ωB97M-V/SMD//B3LYP-D4 run on second intermediate in the aqueous cleavage of the Si-Sn bond of Si(OH)3-SnH3 (a cluster model of SiGeSn) by F⁻, 3 further explicit waters, etchant at 1 mol/L, associative path; at this point: with the bond broken and a new group on the center finished: intrinsic atomic orbital charge on the central Si = 2.00 e, intrinsic atomic orbital charge on the leaving Sn = -0.09 e, Si-F Wiberg bond order (new bond) = 0.61
ωB97M-V/SMD//B3LYP-D4 run on third intermediate in the aqueous cleavage of the Si-Ge bond of Si(GeH3)F2-GeH3 (a cluster model of SiGe) by HF2⁻, 3 further explicit waters, etchant at 1 mol/L, associative path; at this point: with the bond broken and a new group on the center finished: intrinsic atomic orbital charge on the central Si = 1.72 e, intrinsic atomic orbital charge on the leaving Ge = -0.32 e